We ran DFT-r2SCAN on polar orthorhombic (Pca21) ZrO2 with In on 6.25% of the cation sites and compensating vacancies on 1.56% of the O sites (stress-free, one quasi-random Zr30In2O63 cell) (remark: not checked against measurements) and found that its calculated band gap (counting any defect levels) is 3.9 eV.
When the Ruddlesden-Popper phase Ba2TiO4 ((001) film at 0% biaxial strain, space group Fmm2) is calculated with DFT-PBEsol (remark: not checked against measurements), the calculated band gap is 1.9 eV.
We ran DD-PBE0 on r2SCAN+rVV10 geometries on perovskite SrTiO3 with 1 Ti replaced by Hf in a supercell of 4 formula units ((001) layer lattice-matched to SrMoO3 by in-plane strain, P1 symmetry) (remark: not checked against measurements; for one orientation of the dopants) and found that its calculated band gap is 4.0 eV.
We ran DFT-HSE06 on wurtzite GaN with Zn on 12.5% of the cation sites and Ti on 12.5% of the cation sites (stress-free, one quasi-random Ga36Zn6Ti6N48 cell) (remark: this method missed its lab check) and found that its calculated band gap (counting any defect levels) is 2.5 eV.
We ran HSE06 on r2SCAN+rVV10 geometries on Al-substituted rutile TiO2 with interstitial hydrogen (8-f.u. supercell, 1 Al_Ti, 1 H_i) (lowest-energy arrangement considered, 0% biaxial epitaxial strain, (001) film, SG P1) (remark: not checked against measurements) and found that its calculated band gap is 3.7 eV.
We ran HSE06 on r2SCAN+rVV10 geometries on polar orthorhombic (Pca21) HfO2 with Ti on 6.25% of the cation sites ((111) film at +3% biaxial strain, one quasi-random Hf30Ti2O64 cell, uniform polarization reversal with the polar and spacer layers swapping roles) and found that its calculated band gap (at the transition state) is 5.1 eV.
We ran rev-vdW-DF2 on a stack of α-In2Se3-type Ga2Se3 (fourfold side up), α-In2Se3-type Ga2Se3 (fourfold side down) and α-In2Se3-type Ga2Se3 (fourfold side down) (bottom to top) in AcBbA BaAcB AbBcA stacking (sites lettered from the bottom, anions in capitals) (remark: not checked against measurements; rough, as the gap is nearly or fully closed; a negative gap means that bands overlap) and found that its calculated band gap is 0.0 eV.
When tetragonal (P42/nmc) ZrO2 with Be on 3.12% of the cation sites and compensating vacancies on 1.56% of the O sites (clamped to the polar phase's (001) plane at +2% biaxial strain, in its own lowest orientation, one quasi-random Zr31BeO63 cell) is calculated with HSE06 on r2SCAN+rVV10 geometries (remark: not checked against measurements; the tetragonal cell is distorted, and is tetragonal only on average), the calculated band gap (counting any defect levels) is 5.7 eV.
When the 180° domain wall on (100) in polar orthorhombic (Pca21) HfO2 (tetragonal displacement pattern conserved, zero shift between polar layers, (εa, εb) = (0%, +3%) perpendicular to P) is calculated with r2SCAN+rVV10 (remark: not checked against measurements), the calculated band gap (of a single domain, on the supercell's k-mesh) is 4.9 eV, the calculated band gap (with the walls, on the supercell's k-mesh) is 4.7 eV, the valence band edge relative to a single domain's is 0.05 eV and the conduction band edge relative to a single domain's is -0.12 eV.
When w-ZnO:Be with Be at 33.3% of cation sites (zero stress, one Zn32Be16O48 special quasirandom structure (SQS)) is calculated with DFT-PBEsol (remark: the same calculation in HSE06 missed its lab check), the calculated band gap (counting any defect levels) is 1.8 eV.
We ran HSE06 on r2SCAN+rVV10 geometries on w-Ga0.75Sc0.25N:La with La at 12.5% of cation sites (zero stress, one Ga30Sc12La6N48 special quasirandom structure (SQS)) (remark: this method missed its lab check) and found that its calculated band gap (counting any defect levels) is 2.9 eV.
We ran HSE06 on r2SCAN+rVV10 geometries on polar orthorhombic (Pca21) HfO2 with Mg on 6.25% of the cation sites and compensating vacancies on 3.12% of the O sites ((111) film, biaxial strain ε = +2%, one quasi-random cation arrangement in a Hf30Mg2O62 cell) (remark: not checked against measurements) and found that its calculated band gap (counting any defect levels) is 5.5 eV.
We ran HSE06 on r2SCAN+rVV10 geometries on polar orthorhombic (Pca21) ZrO2 with Mg on 3.12% of the cation sites and compensating vacancies on 1.56% of the O sites (in-plane lattice fixed to the polar phase's (111) plane at +1% biaxial strain, most stable orientation of this phase, one Zr31MgO63 special quasirandom structure) (remark: not checked against measurements) and found that its calculated band gap (counting any defect levels) is 5.1 eV.
When a 5-layer stack of BN in Ab Bc Ca Ac Cb stacking (sites lettered from the bottom, anions in capitals) is calculated with HSE06 on r2SCAN+rVV10 geometries (remark: not checked against measurements), the calculated band gap is 5.4 eV.
We ran HSE06 on r2SCAN+rVV10 geometries on w-Ga0.75Sc0.25N:Lu with Lu at 4.17% of cation sites (zero stress, one Ga34Sc12Lu2N48 special quasirandom structure (SQS)) (remark: this method missed its lab check) and found that its calculated band gap (counting any defect levels) is 3.6 eV.
We ran HSE06 on r2SCAN+rVV10 geometries on wurtzite AlN with Cr on 4.17% of the cation sites (stress-free, one quasi-random Al46Cr2N48 cell, lowest unconstrained path found for polarization reversal in 48 formula units) and found that its calculated band gap (at the transition state) is 2.4 eV.